* isolated neutral Na–Rb atom pair, state: lowest found, energy reference: free atoms: scalar-relativistic PBE0 (remark: not checked against measurements) V(r = 0.5 Å) 858.0 eV, V(r = 0.6 Å) 502.0 eV, V(r = 0.7 Å) 296.1 eV, V(r = 0.8 Å) 182.0 eV, V(r = 0.9 Å) 118.0 eV, V(r = 1 Å) 80.33 eV